First-principles data

compound & symmetry & system & method & remark & result \\
\hline
orthorhombic Al$_{3}$NiFe$_{4}$ & Cmmm, no. 65 & - & MS-PBEl & doubtful & DOS within ~0.4 eV of E$_{F}$ 0.803 states/eV per atom; spin polarization around the Fermi energy -7.23 %; max. atomic spin moment m$_{s}$ 1.158 μ_B \\
monoclinic Au$_{8}$Pt$_{4}$Ca & C2/m, no. 12 & silver incorporated on the gold sublattice (Ag$_{Au}$) (next to 6 Au and 4 Pt), 1 out of 16 & r2SCAN & - & DOS within ~0.4 eV of E$_{F}$ 0.431 states/eV per atom \\
Hf5ZrRu6 & Cmmm & neutral Hf vacancy (site 1 of 3), 36-atom cell & HISS & - & DOS within ~0.4 eV of E$_{F}$ 0.198 states/eV per atom \\
monoclinic Al$_{6}$CuNiPt$_{2}$ & Cm, no. 8 & - & MS-PBEl & - & DOS within ~0.4 eV of E$_{F}$ 0.206 states/eV per atom \\
famatinite Cu$_{3}$SbS$_{4}$ & I$\bar{4}$2m, no. 121 & chromium incorporated on the antimony sublattice (Cr$_{Sb}$), 1 out of 4 & BEEF-vdW & - & DOS within ~0.4 eV of E$_{F}$ 0.421 states/eV per atom; spin polarization around the Fermi energy 12.54 %; total spin magnetic moment of the cell 1.362 μ_B; max. atomic spin moment m$_{s}$ 1.998 μ_B \\
TaCo & P21/m & - & LDA & - & DOS within ~0.4 eV of E$_{F}$ 0.715 states/eV per atom \\
hexagonal Nb$_{3}$Ti$_{2}$Ge$_{3}$ & P6$_{3}$/mcm, no. 193 & scandium incorporated on the titanium sublattice (Sc$_{Ti}$), 1 out of 8 & HSE06 & doubtful: the cells may differ in a second way, such as a distortion that only some of them made, so their differences needn't come from the stated change & DOS within ~0.4 eV of E$_{F}$ 0.538 states/eV per atom \\
orthorhombic Au$_{3}$Ba$_{2}$Si & Pmm2, no. 25 & - & MS-PBEl & - & DOS within ~0.4 eV of E$_{F}$ 0.537 states/eV per atom \\
TaWMoP3 & Pmm2 & neutral P vacancy (site 6 of 6), 48-atom cell & HSE06 & - & DOS within ~0.4 eV of E$_{F}$ 0.347 states/eV per atom \\
tetragonal Sn$_{3}$AgAu$_{4}$Sr$_{2}$ & P$\bar{4}$m2, no. 115 & - & PBEsol & - & DOS within ~0.4 eV of E$_{F}$ 0.392 states/eV per atom \\
monoclinic Al$_{3}$Ag$_{4}$ & Cm, no. 8 & - & PBEsol & - & DOS within ~0.4 eV of E$_{F}$ 0.290 states/eV per atom \\
tetragonal Al$_{2}$Zn$_{2}$Ca & P4/nmm, no. 129 & - & optB88-vdW & - & DOS within ~0.4 eV of E$_{F}$ 0.347 states/eV per atom \\